DFT results

rock salt SnTe by GGA-PBE -> calculated HOMO-LUMO gap 0.052 eV
Pb6S3SeTe2 (P2/m), In substituting for Pb (next to 4 S and 2 Te), 1 in 12 by r²SCAN (remark: doubtful: the moment doesn't fit the electron count, so bands are partly filled on this k-mesh) -> calculated HOMO-LUMO gap 0.000 eV
ordered Si0.5Sn0.5 (P1) by GGA-PBE -> calculated HOMO-LUMO gap 0.000 eV
Si7Sb (Amm2), middle pair by GFN1-xTB (tight binding) -> calculated HOMO-LUMO gap 0.000 eV
ordered InP0.5Sb0.5 (R3m), V_Sb (q = 0) center (site 1 of 2), 32 atoms per supercell by r2SCAN+rVV10 -> calculated HOMO-LUMO gap 0.000 eV
C (R-3m), V_C (q = 0) center (site 2 of 2), 36 atoms per supercell by HSE (remark: doubtful: the moment doesn't fit the electron count, so bands are partly filled on this k-mesh) -> calculated HOMO-LUMO gap 0.000 eV, total magnetization of the cell 1 μ_B, largest atomic spin magnetic moment 0.106 μ_B
Ba-Mg-Bi compound BaMg2Bi2 (P-3m1), In_Mg center, doped with 8.33% indium and biaxially strained by +1.5% in the (0001) plane by PBEsol+D3(BJ) -> calculated HOMO-LUMO gap 0.000 eV
K2Hg2BiSb (P-6m2) by GGA-PBE (remark: doubtful) -> calculated HOMO-LUMO gap 0.000 eV
MgCdTe2 (P3m1), As substituting for Te (site 4 of 6), 1 in 18 by GGA-PBEsol -> calculated HOMO-LUMO gap 0.000 eV
Zn3SSeTe (P3m1), Zn_Te (q = 0) center, 24 atoms per supercell by HSE06@PBE -> calculated HOMO-LUMO gap 0.000 eV
SrAgAs (strontium silver arsenide) (P63/mmc), Cd_Ag center, 25% Cd substitution by LDA (VWN) -> calculated HOMO-LUMO gap 0.000 eV
2H-WS2 (P63/mmc), F_S center, +2.4% (0001) epitaxial strain, dopant fraction 1/16 by PBE+D3(BJ) -> calculated HOMO-LUMO gap 0.000 eV
HfZr2TiO8 (P-42m), N substituting for O (3-fold site), 12.5% N by HSE03 -> calculated HOMO-LUMO gap 2.489 eV, total magnetization of the cell 1 μ_B, largest atomic spin magnetic moment 0.556 μ_B
MgZn3O4 (P-4m2), N substituting for O (next to 4 Zn), 1 in 16 by r2SCAN+rVV10 -> calculated HOMO-LUMO gap 0.000 eV
Li6SbBi (R-3m), V_Li (q = 0) center (next to 1 Bi, 10 Li and 3 Sb), biaxially strained by -0.5% in the (0001) plane ({111} in cubic notation), cell of 32 atoms by B3LYP -> calculated HOMO-LUMO gap 0.000 eV
ordered W0.75Mo0.25S2 (Pmm2), S_W (q = 0) center (site 2 of 3), 24 atoms per supercell by HSE -> calculated HOMO-LUMO gap 0.587 eV
Cd3Se2Te (P3m1), Sb_Se center (site 1 of 4), 25% Sb substitution by r2SCAN0 (remark: doubtful: a missing or small moment may come from starting with too little spin, or none) -> calculated HOMO-LUMO gap 0.000 eV, total magnetization of the cell 0.000 μ_B, largest atomic spin magnetic moment 0.000 μ_B
Sc2In2AlN5 (R3m), Sn substituting for In (site 2 of 2), 25% Sn by GGA-PBEsol -> calculated HOMO-LUMO gap 0.000 eV
ordered Ge0.3125Si0.6875 (Pm), Ge_i (q = 0) center, 32 atoms per supercell by DFT-LDA -> calculated HOMO-LUMO gap 0.000 eV
orthorhombic CrVO4 by PBE0 -> calculated HOMO-LUMO gap 3.876 eV, largest atomic spin magnetic moment 2.880 μ_B [experiment: ordered moment 2.1 μB (CrVO4 type, for Cr, neutron diffraction)]
ordered Sn0.25Ge0.125Si0.625 (Amm2), Sn_Ge (q = 0) center, 32 atoms per supercell by rSCAN -> calculated HOMO-LUMO gap 0.172 eV
CdHgSSe (P3m1), Sb substituting for Se, 1 in 9 by HSEsol -> calculated HOMO-LUMO gap 0.186 eV, total magnetization of the cell 1.001 μ_B, largest atomic spin magnetic moment 0.185 μ_B
Ge2SbAlTe5 (P3m1) by rVV10 -> calculated HOMO-LUMO gap 0.083 eV
8H-SiC (P63mc), P_C center (site 2 of 4), 12.5% P substitution by HSE -> calculated HOMO-LUMO gap 0.000 eV